Formula & Symmetry & Method & Volume [Å³/atom] \\
\hline
Ca2ScInO & P4/mmm & r²SCAN & 20.8 \\
Ca2CeThAs4 & P2/m & r²SCAN+rVV10 & 26.8 \\
Mn2HfTe4 & C2/m & r²SCAN+rVV10 & 26.9 \\
RbCuUSe3 & Cmcm & r²SCAN+rVV10 & 27.3 \\
Bi6MgNb3O18 & P1 & r²SCAN & 13.8 \\
Y4Al2P & C2/m & r²SCAN & 26.1 \\
YbP2N4 & Cc & r²SCAN & 11.5 \\
ErZrSb & I4/mmm & r²SCAN & 24.8 \\
Li4Fe3AlO8 & R-3m & r²SCAN+U & 8.9 \\
CaIrAs & P2_13 & r²SCAN & 21.6 \\
TaMnCoRu & F-43m & r²SCAN & 14.1 \\
KNiAs & C2/m & r²SCAN+rVV10 & 24.4 \\
C22H32N6O6 & P-1 & r²SCAN+rVV10 & 8.2 \\
Gd2Sc2Ge2C & I4/mmm & r²SCAN & 21.1 \\
ScPd6In5 & Cmmm & r²SCAN & 17.4 \\
YMnGa & Pnma & r²SCAN & 20.5 \\